Simulation summary

- Y3C2I (P-3m1, trigonal), neutral point defect V_C, supercell size: 24 atoms: r2SCAN meta-GGA mean outward relaxation of the nearest neighbours around the defect 0.103 Å, largest host-atom relaxation distance 0.106 Å
- Na2Mn2AsSb (P4mm), neutral Sb vacancy, 24-atom cell: DFT (PBEsol) mean outward relaxation of the nearest neighbours around the defect -0.235 Å, largest host-atom relaxation distance 0.259 Å
- Zn2GeSiN4 (Pc, monoclinic), neutral point defect Ge_Zn (site 1 of 2), supercell size: 32 atoms: DFT (PBE) mean outward relaxation of the nearest neighbours around the defect 0.150 Å, largest host-atom relaxation distance 0.301 Å
- ZrNb3C4 (R-3m), neutral Nb vacancy (site 2 of 2), 32-atom cell: DFT (PBEsol) mean outward relaxation of the nearest neighbours around the defect 0.035 Å, largest host-atom relaxation distance 0.064 Å
- In4PAs2Sb (P3m1, trigonal), neutral point defect Sb_As (site 1 of 2), supercell size: 32 atoms: r2SCAN meta-GGA mean outward relaxation of the nearest neighbours around the defect 0.115 Å, largest host-atom relaxation distance 0.137 Å
- GeSi11 (Cm), neutral Si vacancy (site 1 of 11), 36-atom cell: r2SCAN meta-GGA mean outward relaxation of the nearest neighbours around the defect -0.078 Å, largest host-atom relaxation distance 0.111 Å
- RhPtCu6 (P-6m2), neutral Rh-on-Cu antisite (site 1 of 2), 24-atom cell: DFT (PBEsol) mean outward relaxation of the nearest neighbours around the defect 0.018 Å, largest host-atom relaxation distance 0.056 Å
- Ta3V3B4 (P2/m, monoclinic), neutral point defect v_V (6-fold site), supercell size: 30 atoms: r2SCAN meta-GGA mean outward relaxation of the nearest neighbours around the defect 0.079 Å, largest host-atom relaxation distance 0.106 Å
- tellurantimony (antimony tritelluride), neutral point defect V_Te (3-fold site), biaxial ε_∥ = +2% on (0001), 35 atoms/cell: PBE+D3(BJ) mean outward relaxation of the nearest neighbours around the defect -0.094 Å, largest host-atom relaxation distance 0.115 Å
- MgInAlO4 (R3m), neutral Al vacancy, 28-atom cell: DFT (PBEsol) mean outward relaxation of the nearest neighbours around the defect 0.194 Å, largest host-atom relaxation distance 0.392 Å
- Al2PAs (R-3m, rhombohedral), neutral point defect Al_P, supercell size: 52 atoms: DFT (PBE) mean outward relaxation of the nearest neighbours around the defect 0.277 Å, largest host-atom relaxation distance 0.279 Å
- La2GaAlO6 (C2/m, monoclinic), neutral point defect V_Ga, supercell size: 40 atoms: DFT-LDA mean outward relaxation of the nearest neighbours around the defect 0.076 Å, largest host-atom relaxation distance 0.144 Å
- calcite-type ferric borate, neutral point defect V_B, supercell size: 40 atoms: DFT (PBE) mean outward relaxation of the nearest neighbours around the defect 0.261 Å, largest host-atom relaxation distance 0.309 Å
- SnGe7Si2 (Cm), neutral Ge-on-Si antisite (next to 3 Ge and 1 Sn), 40-atom cell: r2SCAN meta-GGA mean outward relaxation of the nearest neighbours around the defect 0.034 Å, largest host-atom relaxation distance 0.043 Å
- hexagonal PtSn, neutral point defect V_Pt, supercell size: 32 atoms: r2SCAN meta-GGA mean outward relaxation of the nearest neighbours around the defect -0.055 Å, largest host-atom relaxation distance 0.083 Å
- sulvanite-type copper tantalum sulfide (P-43m, cubic), neutral point defect Cu_Ta, supercell size: 32 atoms: DFT (PBE) mean outward relaxation of the nearest neighbours around the defect -0.037 Å, largest host-atom relaxation distance 0.088 Å
- TiTaSi4 (F222, orthorhombic), neutral point defect V_Si (next to 9 Si, 2 Ta and 3 Ti), supercell size: 36 atoms: DFT (PBE) mean outward relaxation of the nearest neighbours around the defect -0.043 Å, largest host-atom relaxation distance 0.138 Å
- Bi2Sb4Te9 (P1), neutral Bi vacancy (site 2 of 2), 30-atom cell: r2SCAN+D3(BJ) mean outward relaxation of the nearest neighbours around the defect 0.043 Å, largest host-atom relaxation distance 0.555 Å
- TaNb2N3 (P-62m, hexagonal), neutral point defect V_Ta, supercell size: 36 atoms: DFT (PBEsol) mean outward relaxation of the nearest neighbours around the defect 0.114 Å, largest host-atom relaxation distance 0.167 Å
- Sn2GeSiO8 (Cmm2), neutral Si-on-Ge antisite, 48-atom cell: DFT (PBEsol) mean outward relaxation of the nearest neighbours around the defect -0.079 Å, largest host-atom relaxation distance 0.091 Å
- GaBPAs (R3m, rhombohedral), neutral point defect B_P, supercell size: 28 atoms: DFT (PBEsol) mean outward relaxation of the nearest neighbours around the defect -0.252 Å, largest host-atom relaxation distance 0.369 Å
- W2Mo2S7Te (P3m1), neutral Mo-on-W antisite (next to 6 S), 36-atom cell: r2SCAN+D3(BJ) mean outward relaxation of the nearest neighbours around the defect 0.003 Å, largest host-atom relaxation distance 0.007 Å
- ScGaAl2N4 (Cm, monoclinic), neutral point defect Ga_Sc, supercell size: 32 atoms: DFT (PBEsol) mean outward relaxation of the nearest neighbours around the defect -0.088 Å, largest host-atom relaxation distance 0.095 Å
- zirconium silicon telluride (ZrSiTe) (P4/nmm, tetragonal), neutral point defect Si_Te, supercell size: 24 atoms: DFT (PBEsol) mean outward relaxation of the nearest neighbours around the defect -0.038 Å, largest host-atom relaxation distance 0.077 Å